initially bare Mo(100), after adsorbing 20.2 F per nm², 0.79 nm² cell
functional: r²SCAN+rVV10
remark: a rebuilt layer, which a real surface needn't reach; r2SCAN+rVV10's magnetism here may be an artefact
back-bond scission count per cell: 6